Ti2W2N3 (space group I4/mmm), P substituting for N (next to 4 Ti and 2 W), 1 in 15; r2SCAN; ΔE_sub: 4.34 eV
Pb2OF2 (space group P42/nmc), (1 0 0) facet, 12.3 Å thick; r2SCAN+rVV10; surface energy: 0.50 J/m²
Mg4ZnSSe4 (space group P1); r2SCAN; volume per atom: 24.7 Å^3/atom
BaMg2AgZn (space group I4mm); PET-MAD-S 1.6 (machine-learned potential); C44: 21.24 GPa; polycrystalline Poisson's ratio ν (Hill average): 0.334
FrK2AgAu2Bi2 (space group C2/m); PBEsol; volume per atom: 32.4 Å^3/atom
TiNiCuZn (space group F-43m), Cd substituting for Cu, 1 in 8; PBEsol; average DOS within approximately ±0.4 eV of the Fermi level: 0.697 states/eV per atom
MnFe5Co2 (space group Cmm2), (0 1 0) facet, 5.9 Å thick; PBEsol (remark: doubtful); mean NN distance: 2.384 Å; extent of the slab's atomic coordinates along the surface normal: 4.016 Å; minimum distance between any two atoms: 2.338 Å
CoGaGe (space group F-43m), (1 1 0) facet, 5.9 Å thick; HSE06 (remark: doubtful); WF: 4.68 eV
Mg2Au3Ag3 (space group Immm); HSE06; average DOS within approximately ±0.4 eV of the Fermi level: 0.241 states/eV per atom
Ti2Al (space group P-62m), (10-10) surface, 17.3 Å film; r2SCAN+D3(BJ)-ATM; surface energy: 2.10 J/m²
Ag2FeSnSeS3 (space group Pmn21); PET-OMat-S (machine-learned potential) (remark: not the ground state); polycrystalline transverse sound velocity: 1.757 km/s; Debye temperature Θ_D from the average sound velocity: 204.5 K
Ga6P2AsSb3 (space group P3m1), neutral Sb on the P site (Sb_P) (site 1 of 2), 36 atoms/cell; HSE06; calculated highest occupied to lowest unoccupied eigenvalue gap: 0.194 eV